Calculated properties

At the PET-MAD-S 1.6 (machine-learned potential) level, MoP (P6_3/mmc, #194) (starting model isostructural with NiAs) shows an energy per atom referenced to the WC-type structure of 30.77 meV atom⁻¹.
At the PET-OMAD-S+D3(BJ) (machine-learned potential) level, Se2S (C2, #5) (under biaxial strain of -1% in the (001) plane) (remark: doubtful: it relaxed to a cell whose proportions differ from the given one's by over 8%) shows a strain energy Es of 0.416 meV atom⁻¹ and a mean in-plane stress σ∥ (positive = tensile) of -0.333 GPa.